Simulation summary

1. InV3O8 (space group C2/c): r2SCAN+U magnetic moment per atom 0.17 μB per atom